Calculations on an inhibitor layer of 2,2,6,6-tetramethyl-3,5-heptanedione (enol) (bound by Hthd + NH2* → C11H19O2* + NH3) on amorphous Si3N4, surface groups: 4.3 NH2/nm² + 4.3 NH/nm² (supercell area of 1.16 nm²) with HSE06-D3(BJ)//r2SCAN+rVV10 (remark: r2SCAN+rVV10 missed its lab check on layers' densities and losses; one patch of a glass that a learned potential made; the slab has a lower form; this layer may not form) yield a saturation coverage, until sites run out or further molecules gain over 0.6 eV less than the first of 1.7 molecules per nm².